[r2SCAN] Co3Si (space group Pm-3m), +1.5% biaxial strain in the (111) plane: maximum distance from Co to its first-shell neighbors = 2.524 Å
[r2SCAN] orthorhombic LaYCo (space group Immm, #71), P = 2 GPa: maximum distance from Co to its first-shell neighbors = 2.810 Å, relative volume change = -4.375 %
[r2SCAN] orthorhombic WMoIrCo (space group Pmmm, #47): maximum distance from Co to its first-shell neighbors = 2.702 Å
[r2SCAN] monoclinic Co2NiAl3 (space group C2/m, #12), (001)-plane biaxial strain: -1.5%: maximum distance from Co to its first-shell neighbors = 2.976 Å, ε_zz (z normal to the (001) plane) = 1.591 %